formula, space group, case, functional, result
Sr2ScTaO6, P4/mmm, -, TASK, CBM effective mass 0.67 m_0
Ta3Rh5, Cmmm, (001) plane strained biaxially by -1.6%, r2SCAN meta-GGA, a-axis length 7.441 Å; cell parameter along the b axis 7.990 Å; c-axis length 4.046 Å; calculated density 14.60 g/cc; mean nearest-neighbour distance 2.669 Å; shortest Rh nearest-neighbour distance 2.640 Å
Fe3CoB2, Fmm2, -, MACE-MPA-0 (machine-learned potential), bulk modulus B 233 GPa
Nb3VO10, P1, -, DFT (PBEsol), highest Γ-point phonon frequency of the simulation cell 1017 cm^-1; V2O5–Nb2O5 mixing energy (Cc endmembers as reference) -12.75 meV per atom